First-principles data

## bare Ru(0001), reaction Ta(NtBu)(NMe2)3 → C10H26N4Ta* + H* (by C-H scission; Ta(NtBu)(NMe2)3 = (tert-butylimido)tris(dimethylamido)tantalum) at a full inhibitor layer of aniline (bound by aniline → C6H6N* + ½ H2; 1.9 per nm²), 1.57 nm² cell
r2SCAN+rVV10 results
Bader atomic charge of the Ru atom taking part in the reaction, at the transition state: 0.05 e
Bader atomic charge of the C atom taking part in the reaction, at the transition state: 0.36 e
Bader atomic charge of the H atom taking part in the reaction, at the transition state: -0.16 e

## clean Cu(111), reaction RuO4 → RuO3* + O* at a full inhibitor layer of 1,2,4-triazole (bound by triazole → C2H2N3* + ½ H2; 5.4 per nm²), supercell area of 1.48 nm²
r2SCAN+rVV10 results
remark: the inhibitors move aside, over an unknown barrier
Bader atomic charge of the Ru atom taking part in the reaction, at the transition state: 1.73 e
Bader atomic charge of the O atom taking part in the reaction, at the transition state: -1.08 e